β-boron trioxide [Cmc2₁, no. 36]
functional: DFT (r2SCAN)
energy of formation: -2.53 eV/atom
experimental value: B2O3 (phase not stated): formation enthalpy = -1273.5 kJ/mol (298.15 K)

KBaPtBi [Ama2]
functional: HSEsol
calculated band gap: 0.80 eV

Bi₃ScBa₃ [Cmce, no. 64]
functional: r²SCAN+rVV10
density: 6.09 g/cm³
energy above competing phases: 8 meV/atom
cohesive energy: 3.74 eV/atom

Ti₅C₄N [C2/m, no. 12]
functional: DFT (r2SCAN)
energy of formation: -1.20 eV/atom

AuY₂LaO₆ [P1̄, no. 2]
functional: DFT (r2SCAN)
volume: 14.1 Å³/atom

Hg₄Sc₁₁B₂₀ [P6̄m2, no. 187]
functional: DFT (r2SCAN)
energy of formation: -0.79 eV/atom

ordered Rb₀.₂₅K₀.₂₅Li₀.₅MnAs [Pmma, no. 51]
functional: DFT (r2SCAN)
net moment: 0.00 μB/atom

PdS₂ (palladium disulfide) [C2/c, no. 15], (1 1 2̄)-oriented surface
functional: r²SCAN+rVV10
surface energy: 1.03 J/m2

ScTa2N2 [R-3m], dilute Cu solute
functional: DFT (r2SCAN)
heat of solution of Cu: 2.56 eV
heat of solution of Cu at saturation: 2.69 eV
change of volume by one atom of Cu: -1.3 Å³
excess of the heat at saturation over that from the element: 0.13 eV

ZnBeO2 [Pna21]
functional: DFT (r2SCAN)
energy of formation: -2.28 eV/atom

VNiRbO₄ [R3̄, no. 148]
functional: r²SCAN+U
energy of formation: -2.10 eV/atom

Rh₃GaSe₆ [I4₁/amd, no. 141]
functional: DFT (r2SCAN)
bulk modulus: 74 GPa

SnMg₂PbAg₄S₈ [P4̄, no. 81]
functional: r²SCAN+rVV10
volume: 23.9 Å³/atom

Ni₃Mo₂Si [P6₃/mmc, no. 194]
functional: DFT (r2SCAN)
density: 9.11 g/cm³
cohesive energy: 5.33 eV/atom
states at Fermi level: 0.71 per eV per atom

ZnBeSi₂As₄ [I4̄, no. 82]
functional: a fit to the RPA's screening (on r²SCAN's bands)
inverse range of the screening: 1.23 Å⁻¹

Zr₂O₂Te [P3̄m1, no. 164], (202̄1)-oriented surface
functional: DFT (r2SCAN)
surface energy: 0.25 J/m2